DFT results

Cd₂SeTe [P4̄m2] | hybrid DFT (HSE06) | complexity factor of the electrons in HSE06 0.9 | electron mass in HSE06, in the lightest direction 0.11 mₑ | electron mass in HSE06, in the heaviest direction 0.11 mₑ | least vertical distance from the electrons' band to the next, near its edge, in HSE06 2.2 eV | assured complexity factor of the electrons in HSE06 0.9 | assured density-of-states mass of the electrons in HSE06 0.10 mₑ